Computed values

DFT (LDA) predicts that InGa5Al2O12 (P1) (remark: doubtful: it includes the strain energy of another functional's geometry) has a mixing enthalpy with respect to R-3 In3AlO6 and R-3 Ga3AlO6 of 15.09 meV atom⁻¹.